First-principles data

A neutral Au antisite on the Sb site (Au_Sb) in Au₄In₃Sb (space group I4/mmm, tetragonal) (32-atom supercell) was studied in HSE06 (remark: doubtful), where its electronic DOS in a window of about ±0.4 eV centered on the Fermi energy equals 0.329 states/eV per atom. Ti₃AuC (space group Pm3̄m, cubic) was studied in LDA, where its electronic DOS in a window of about ±0.4 eV centered on the Fermi energy equals 0.733 states/eV per atom. Within LDA, Mo₁₀Si₅P (space group C2, monoclinic) is found to have an electronic DOS in a window of about ±0.4 eV centered on the Fermi energy of 0.728 states/eV per atom. A Bi substitutional on Sn (Bi_Sn) (site 2 of 2) in MgSn₄Se₅ (space group C2/m, monoclinic) (1-in-12 replacement) was studied in HSE06, where its electronic DOS in a window of about ±0.4 eV centered on the Fermi energy equals 0.161 states/eV per atom. Zn substituting for Ga in Pd5GaP (space group P4/mmm) (1 in 4) was studied in BEEF-vdW, where its electronic DOS in a window of about ±0.4 eV centered on the Fermi energy equals 0.242 states/eV per atom. Within r²SCAN+SOC, a neutral Sb vacancy in SrScSb (space group I4/mmm) (30-atom cell) is found to have an electronic DOS in a window of about ±0.4 eV centered on the Fermi energy of 1.082 states/eV per atom. Within r²SCAN+rVV10, TaSe₃ (space group P2₁/m, monoclinic) is found to have an electronic DOS in a window of about ±0.4 eV centered on the Fermi energy of 0.170 states/eV per atom. A neutral O interstitial in AgAl (space group C2/m) (24-atom cell) was studied in HSEsol, where its electronic DOS in a window of about ±0.4 eV centered on the Fermi energy equals 0.215 states/eV per atom.